DFT results

When a neutral magnesium monovacancy (site 1 of 2) in monoclinic ZnMgSiO$_4$ (space group C2/m, no. 12) (28 atoms per supercell) is calculated with DFT (r2SCAN), the net spin moment of the cell is 2 μB and the largest spin moment on one atom is 0.208 μB.
When a tantalum substitutional on zinc in zinc-blende ZnS (1 out of 27) is calculated with DFT (r2SCAN) (remark: doubtful: the moment doesn't fit the electron count, so bands are partly filled on this k-mesh), the net spin moment of the cell is 2.75 μB and the largest spin moment on one atom is 1.310 μB.
When a neutral oxygen monovacancy (site 1 of 3) in monoclinic Ni$_2$P$_2$O$_7$ (space group C2/m, no. 12) (33 atoms per supercell) is calculated with DFT (r2SCAN) (remark: not the ground state), the net spin moment of the cell is 12 μB and the largest spin moment on one atom is 1.732 μB.
When a tungsten substitutional on tantalum in orthorhombic TaLu$_2$LaO$_7$ (space group Cmcm, no. 63) (1 out of 4) is calculated with DFT (r2SCAN), the net spin moment of the cell is 1 μB.
When a neutral potassium monovacancy in orthorhombic CuBaK$_2$N$_6$O$_{12}$ (space group Fmmm, no. 69) (44 atoms per supercell) is calculated with r2SCAN+D3(BJ), the net spin moment of the cell is 3 μB and the largest spin moment on one atom is 0.655 μB.
We ran optPBE-vdW on a neutral arsenic monovacancy (site 2 of 4) in orthorhombic AlGa$_5$As$_4$Sb$_2$ (space group Pmm2, no. 25) (24 atoms per supercell) (remark: doubtful) and found that its net spin moment of the cell is 0.333 μB and its largest spin moment on one atom is 0.021 μB.
We ran DFT (PBEsol) on a lead substitutional on germanium (next to 6 Fe and 3 Mn) in trigonal FeMnGe (space group P31m, no. 157) (1 out of 9) (remark: doubtful) and found that its net spin moment of the cell is 41.61 μB.
When Hg substituting for Ag in RaAgSF (space group P4/nmm) (1 in 8) is calculated with DFT (r2SCAN), the net spin moment of the cell is 1 μB and the largest spin moment on one atom is 0.229 μB.
When a neutral strontium monovacancy in trigonal SrH$_2$S$_2$ (space group P-3m1, no. 164) (45 atoms per supercell) is calculated with vdW-DF-C09 (remark: doubtful: the moment doesn't fit the electron count, so bands are partly filled on this k-mesh), the net spin moment of the cell is 1.457 μB and the largest spin moment on one atom is 0.240 μB.
We ran r2SCAN+rVV10 on a copper substitutional on hafnium in tetragonal perovskite HfSrO$_3$ (1 out of 6) and found that its net spin moment of the cell is 1 μB and its largest spin moment on one atom is 0.599 μB.
We ran r2SCAN+rVV10 on Pb substituting for Tl in KTlTe2 (space group I4/mcm) (1 in 8) (remark: doubtful) and found that its net spin moment of the cell is 0.500 μB and its largest spin moment on one atom is 0.061 μB.
When B substituting for Te in TeO3 (space group R-3c) (1 in 8) is calculated with DFT (r2SCAN), the net spin moment of the cell is 1 μB and the largest spin moment on one atom is 0.371 μB.
We ran DFT (LDA) on a neutral francium monovacancy (12-fold site) in cubic IrFr$_3$F$_6$ (space group Fm-3m, no. 225) (40 atoms per supercell) and found that its net spin moment of the cell is 1 μB and its largest spin moment on one atom is 0.192 μB.
We ran DFT (PBEsol) on a carbon substitutional on nitrogen (site 2 of 4) in orthorhombic Al$_5$Ga$_2$N$_7$ (space group Imm2, no. 44) (7.14% C doping) (remark: doubtful: the cell isn't fully relaxed) and found that its net spin moment of the cell is 0.875 μB and its largest spin moment on one atom is 0.332 μB.
We ran DFT (r2SCAN) on a neutral nitrogen self-interstitial in monoclinic GaIn$_6$ScN$_8$ (space group Pm, no. 6) (32 atoms per supercell) and found that its net spin moment of the cell is 1 μB and its largest spin moment on one atom is 0.312 μB.
We ran DFT (LDA) on a neutral Ba vacancy in BaSrZnWO6 (space group F-43m) (40-atom cell) (remark: doubtful: the moment doesn't fit the electron count, so bands are partly filled on this k-mesh) and found that its net spin moment of the cell is 1.573 μB and its largest spin moment on one atom is 0.074 μB.